First-principles data

tetragonal intermetallic Sr₄Mg₃Zn in #123 by r2SCAN → bulk elastic modulus 22 GPa